{"compound": "amorphous InGaO_x (In/Ga = 3/1)", "system": "O atom (neighbours Ga at 1.96 Å (which has 4 O), In at 2.07 Å (5 O), In at 2.08 Å (5 O); 3.62 Å from the defect) at interstitial H (charge -1; as H on metal; nearest metals Ga at 1.7 Å, In at 2.3 Å, Ga at 2.9 Å, Ga at 3.2 Å and In at 3.3 Å)", "method": "r2SCAN", "remark": "not checked against measurements; a learned potential made the glass; usually not the lowest form at this charge; without the cell's charged background, about 0.2 eV higher per unit of positive charge; with the core hole its sign may differ", "initial-state oxygen 1s core-electron binding energy minus its mean value in the film without defects [eV]": -0.64, "ΔE_B(O 1s, initial state) with respect to the same site in the defect-free cell [eV]": -0.64}
{"compound": "amorphous GaZnO_x (Ga/Zn = 5/1)", "system": "O atom (bonded to 3 Ga; 2.58 Å from the defect) at interstitial H (charge -1; as a hydroxyl; nearest metals Ga at 2.4 Å, Ga at 2.5 Å, Ga at 2.9 Å, Ga at 3.0 Å and Ga at 3.2 Å)", "method": "r2SCAN", "remark": "not checked against measurements; a learned potential made the glass; metals trap two of the electrons; includes a lasting rearrangement of the glass; without the cell's charged background, about 0.2 eV higher per unit of positive charge; with the core hole its sign may differ", "initial-state oxygen 1s core-electron binding energy minus its mean value in the film without defects [eV]": -0.16, "ΔE_B(O 1s, initial state) with respect to the same site in the defect-free cell [eV]": -0.15}
{"compound": "amorphous oxide with a metal composition of In:Ga:Zn = 1:4:1", "system": "O atom (bonded to 3 Ga; 3.75 Å from the defect) at an O vacancy holding two H (charge 0; as two H on metals; the missing O was bonded to 3 Ga; nearest metals Ga at 2.1 Å, Ga at 2.3 Å, Ga at 2.9 Å, Zn at 3.0 Å and Ga at 3.2 Å)", "method": "r2SCAN", "remark": "not checked against measurements; a learned potential made the glass; includes a lasting rearrangement of the glass; with the core hole its sign may differ", "initial-state oxygen 1s core-electron binding energy minus its mean value in the film without defects [eV]": 0.16, "ΔE_B(O 1s, initial state) with respect to the same site in the defect-free cell [eV]": -0.27}
{"compound": "amorphous GaZnO_x (Ga/Zn = 1/2)", "system": "O atom (bonded to 1 Ga and 3 Zn; 3.47 Å from the defect) at an O vacancy holding two H (charge +2; as one H on metal and a hydroxyl; the missing O was bonded to 2 Ga and 1 Zn; nearest metals Ga at 1.9 Å, Ga at 1.9 Å, Ga at 2.9 Å, Zn at 3.0 Å and Zn at 3.3 Å)", "method": "r2SCAN", "remark": "not checked against measurements; a learned potential made the glass; without the cell's charged background, about 0.2 eV higher per unit of positive charge; with the core hole its sign may differ", "initial-state oxygen 1s core-electron binding energy minus its mean value in the film without defects [eV]": 0.40, "ΔE_B(O 1s, initial state) with respect to the same site in the defect-free cell [eV]": 0.11}
{"compound": "amorphous InGaO_x (In/Ga = 1/2)", "system": "O atom (bonded to 1 In and 2 Ga; 3.05 Å from the defect) at an O vacancy holding one H (charge +1; as H on metal; the missing O was bonded to 2 In and 1 Ga; nearest metals Ga at 1.9 Å, In at 2.7 Å, Ga at 3.0 Å, Ga at 3.2 Å and In at 3.2 Å)", "method": "r2SCAN", "remark": "not checked against measurements; a learned potential made the glass; without the cell's charged background, about 0.2 eV higher per unit of positive charge; with the core hole its sign may differ", "initial-state oxygen 1s core-electron binding energy minus its mean value in the film without defects [eV]": -0.16, "ΔE_B(O 1s, initial state) with respect to the same site in the defect-free cell [eV]": 0.06}
{"compound": "amorphous In-Ga-Zn oxide (In:Ga:Zn = 3:1:1)", "system": "O atom (bonded to 2 In and 1 Ga; 2.83 Å from the defect) at an O vacancy (charge 0; the missing O was bonded to 1 In and 2 Ga; nearest metals In at 1.5 Å, Ga at 1.6 Å, Ga at 2.4 Å, Zn at 2.7 Å and In at 3.4 Å)", "method": "r2SCAN", "remark": "not checked against measurements; a learned potential made the glass; with the core hole its sign may differ", "initial-state oxygen 1s core-electron binding energy minus its mean value in the film without defects [eV]": -0.18, "ΔE_B(O 1s, initial state) with respect to the same site in the defect-free cell [eV]": 0.24}
{"compound": "amorphous oxide with a metal composition of In:Ga:Zn = 10:1:1", "system": "O atom (bonded to 3 In and 1 Zn; 2.80 Å from the defect) at an O vacancy holding one H (charge -1; as H on metal; the missing O was bonded to 4 In; nearest metals In at 2.0 Å, In at 2.5 Å, In at 2.5 Å, Ga at 2.7 Å and In at 3.2 Å)", "method": "r2SCAN", "remark": "not checked against measurements; a learned potential made the glass; it may ionize in a larger cell; metals trap two of the electrons, and in HSE06 such forms are almost never as stable as charge +1; includes a lasting rearrangement of the glass; without the cell's charged background, about 0.2 eV higher per unit of positive charge; with the core hole its sign may differ", "initial-state oxygen 1s core-electron binding energy minus its mean value in the film without defects [eV]": 0.19, "ΔE_B(O 1s, initial state) with respect to the same site in the defect-free cell [eV]": -0.11}
{"compound": "amorphous GaZnO_x (Ga/Zn = 1/5)", "system": "O atom (bonded to 4 Zn; 2.96 Å from the defect) at interstitial H (charge -1; as H on metal; nearest metals Zn at 1.5 Å, Zn at 2.0 Å, Zn at 2.7 Å, Zn at 2.8 Å and Zn at 3.0 Å)", "method": "r2SCAN", "remark": "not checked against measurements; a learned potential made the glass; usually not the lowest form at this charge; without the cell's charged background, about 0.2 eV higher per unit of positive charge; with the core hole its sign may differ", "initial-state oxygen 1s core-electron binding energy minus its mean value in the film without defects [eV]": 0.26, "ΔE_B(O 1s, initial state) with respect to the same site in the defect-free cell [eV]": -0.07}
{"compound": "amorphous In-Ga-Zn oxide (In:Ga:Zn = 2:1:1)", "system": "O atom (bonded to 2 In and 1 Zn; to 3 In and 1 Zn without the defect; 2.06 Å from the defect) at interstitial H (charge +1; as a hydroxyl; nearest metals Zn at 2.6 Å, In at 2.7 Å, In at 3.0 Å, In at 3.0 Å and In at 3.0 Å)", "method": "r2SCAN", "remark": "not checked against measurements; a learned potential made the glass; includes a lasting rearrangement of the glass; without the cell's charged background, about 0.2 eV higher per unit of positive charge; with the core hole its sign may differ", "initial-state oxygen 1s core-electron binding energy minus its mean value in the film without defects [eV]": -0.88, "ΔE_B(O 1s, initial state) with respect to the same site in the defect-free cell [eV]": -0.42}
{"compound": "amorphous In-Ga-Zn oxide (In:Ga:Zn = 1:2:1)", "system": "O atom (bonded to 3 Ga; 3.76 Å from the defect) at interstitial H (charge -1; as a hydroxyl; nearest metals In at 2.7 Å, In at 2.9 Å, Ga at 3.1 Å, Ga at 3.2 Å and In at 3.2 Å)", "method": "r2SCAN", "remark": "not checked against measurements; a learned potential made the glass; metals trap two of the electrons, and in HSE06 such forms are almost never as stable as charge +1; includes a lasting rearrangement of the glass; without the cell's charged background, about 0.2 eV higher per unit of positive charge; with the core hole its sign may differ", "initial-state oxygen 1s core-electron binding energy minus its mean value in the film without defects [eV]": 0.38, "ΔE_B(O 1s, initial state) with respect to the same site in the defect-free cell [eV]": 0.02}
{"compound": "amorphous oxide with a metal composition of In:Ga:Zn = 5:1:3", "system": "O atom (bonded to 2 In and 2 Zn; 3.65 Å from the defect) at an O vacancy holding two H (charge +2; as one H on metal and a hydroxyl; the missing O was bonded to 2 In and 2 Zn; nearest metals In at 1.9 Å, Zn at 2.1 Å, Zn at 2.2 Å, In at 2.6 Å and Zn at 3.7 Å)", "method": "r2SCAN", "remark": "not checked against measurements; a learned potential made the glass; without the cell's charged background, about 0.2 eV higher per unit of positive charge; with the core hole its sign may differ", "initial-state oxygen 1s core-electron binding energy minus its mean value in the film without defects [eV]": 0.01, "ΔE_B(O 1s, initial state) with respect to the same site in the defect-free cell [eV]": 0.07}
{"compound": "amorphous oxide with a metal composition of In:Ga:Zn = 2:1:3", "system": "O atom (neighbours Zn at 1.86 Å (which has 4 O), Ga at 2.01 Å (5 O), Zn at 2.02 Å (4 O), Zn at 2.36 Å (4 O); 2.51 Å from the defect) at interstitial H (charge -1; as H on metal; nearest metals Zn at 1.6 Å, Zn at 1.7 Å, Zn at 2.8 Å, Zn at 2.8 Å and Ga at 3.0 Å)", "method": "r2SCAN", "remark": "not checked against measurements; a learned potential made the glass; usually not the lowest form at this charge; without the cell's charged background, about 0.2 eV higher per unit of positive charge; with the core hole its sign may differ", "initial-state oxygen 1s core-electron binding energy minus its mean value in the film without defects [eV]": -0.18, "ΔE_B(O 1s, initial state) with respect to the same site in the defect-free cell [eV]": -0.64}